DFT results

Task: estimate the RPBE on r2SCAN geometries result for Ti migration by the vacancy mechanism in Au (space group Fm-3m) (on Au's site, paired with a vacancy of Au) (remark: not checked against measurements; sensitive to the numerical settings).
Answer: energy of the highest solute–vacancy exchange transition state above the lowest-energy solute–vacancy pair 1.09 eV